First-principles data

KO$_3$Br (11-20) surface (R3m), slab thickness = 8.9 Å
functional: HSE06@PBE
ionization potential (IP): 7.61 eV

ZrRhAs (10-10) surface (P-62m), slab thickness = 22.9 Å
functional: PBEsol
remark: doubtful: the cell's symmetry or starting geometry may have kept it from a lower structure
mean nearest-neighbor separation: 2.571 Å
height difference between the highest and lowest nuclei in the film: 21.54 Å
smallest interatomic separation: 2.471 Å

CrPd$_{14}$Te (P4/mmm), neutral Cr antisite on the Pd site (site 4 of 5), relative to the pure elements, supercell of 32 atoms
functional: HSE06
remark: doubtful: it includes the strain energy of another functional's geometry
defect formation enthalpy ΔH$_f$: -0.23 eV

Eu2MgZnAl6 (C222)
functional: HSE06
cell volume per atom: 22.0 A^3/atom

Sr$_2$AgGa$_3$ (Fmmm), Al substitutional on Ga (site 1 of 2), 1/18 substitution
functional: PBEsol
substitutional energy: 0.44 eV

ZrTeS$_4$ (P2/m), ultrathin sheet, 3L
functional: LDA
energy of cleavage: 0.26 J m-2

indium nitride (InN), W substitutional on In, 1/18 substitution
functional: HSE06
remark: doubtful: it includes the strain energy of another functional's geometry
substitutional energy: 1.64 eV

Zr6S3Se8Cl, sheet, close pair
functional: PBEsol
remark: doubtful
pair interaction energy E$_{int}$ (negative values indicate attraction): 0.218 eV

VMo$_{11}$, (001)-cut slab, ≈13-Å-thick layer, film plane {110} in the underlying cubic frame
functional: PBEsol
a: 4.408 Å
b-axis length: 6.226 Å
mean nearest-neighbor separation: 2.631 Å
thickness between the outermost atoms: 10.85 Å

Ba$_2$SnGe (010) surface (Amm2), slab thickness = 10.3 Å
functional: HSE06
DOS within ~0.2 eV of E$_F$: 0.508 states/eV per atom

Rb$_2$KTeH (P4/mmm)
functional: DD-RSH-CAM
computed widest band gap in the vicinity of the Fermi level: 4.147 eV
computed electronic gap between occupied and empty levels: 4.147 eV

Ca$_2$RhPd$_3$Ge$_4$ (P-4m2)
functional: MS2
DOS within ~0.4 eV of E$_F$: 0.443 states/eV per atom

Li$_3$SrTa$_4$O$_{12}$ (Im-3), Au substitutional on Li, 1/6 substitution
functional: PBEsol
DOS within ~0.4 eV of E$_F$: 0.143 states/eV per atom

ZrTa4Nb3N8 (P3m1)
functional: MS2
remark: doubtful
DOS within ~0.4 eV of E$_F$: 0.243 states/eV per atom

Ru2Co (P-6m2), (11-20) surface, 4.0 Å film
functional: PBEsol+DMFT
largest long-lived d-shell local moment in the paramagnetic state: 1.277 Bohr magnetons
maximum equal-time d-shell moment: 1.797 Bohr magnetons
quasiparticle mass enhancement 1/Z: 2.559

Pd$_8$AgTe$_2$ (100) surface (C2/m), slab thickness = 13.8 Å
functional: r2SCAN-L
remark: doubtful: it includes the strain energy of another functional's geometry
surface energy: 0.51 J m-2